Ni substituting for Al at the Σ5 (310)[001] symmetric tilt grain boundary in CsCl-type RhAl, substituting for Al 1.9 Å from the boundary plane, one solute atom per 0.84 nm² by r2SCAN meta-GGA (remark: not checked against measurements) => segregation energy from a substitutional site in bulk RhAl (negative if bound) 0.34 eV